Simulation summary

## baddeleyite-type hafnium oxide, nitrogen–fluorine complex (N_i–F_O), charge +1, spin 1/2, on the O site with 3 Hf at a mean 2.08 Å, about C1 symmetry, nucleus: Hf with 7 O at 2.04 to 2.31 Å and 1 N at 2.78 Å, 2.78 Å from the atom with the most spin
hybrid DFT (HSE06) results
remark: this charge is never the stable one; the isotropic part lacks core polarization
A_iso(¹⁷⁷Hf): -3.53 MHz
¹⁷⁷Hf anisotropic hyperfine parameter b (A∥ = a + 2b): 0.62 MHz